DFT results

With DFT-r2SCAN, we obtain for Mg$_{2}$CuAu$_{4}$Sn (R$\bar{3}$m, rhombohedral) a shortest Cu–Au distance of 2.69 Å, a shortest Mg–Au distance of 2.69 Å and a shortest Au–Sn distance of 2.90 Å. With r²SCAN+U+rVV10, we obtain for Ag$_{5}$Mn$_{3}$Cl$_{16}$ (Cm, monoclinic) a shortest Mn–Cl distance of 2.27 Å and a shortest Ag–Cl distance of 2.48 Å. Calculations on Ba$_{3}$Al$_{2}$Sn$_{2}$ (Immm, orthorhombic) with DFT-r2SCAN yield a first-neighbor distance r(Al–Al) of 2.55 Å, a shortest Al–Sn distance of 2.77 Å and a shortest Ba–Al distance of 3.63 Å. With r²SCAN+rVV10, we obtain for C$_{24}$H$_{27}$N$_{3}$O$_{8}$SZn (P1, triclinic) a shortest H–O distance of 0.98 Å, a shortest N–H distance of 1.02 Å, a shortest H–C distance of 1.08 Å, a shortest C–O distance of 1.25 Å, a first-neighbor distance r(C–C) of 1.34 Å and a shortest N–C distance of 1.34 Å.